Calculated properties

| Formula | Space group | Theory | Calculated minimum vertical gap between the valence and conduction bands [eV] |
|---|---|---|---|
| tetragonal Sr3Sc2O6 | I4/mmm | HSE | 4.04 |